Computed values

crystal, symmetry, system, method, a [Å], c lattice constant [Å], mean dopant-site bond length (CN = 6) [Å], volume change per atom [%]
Ba2IrO4, "I4/mmm, tetragonal", "Sn incorporated on the Ir sublattice (Sn_Ir), sublattice concentration 1/5", r2SCAN meta-GGA, 4.045, 13.32, 2.061, 1.521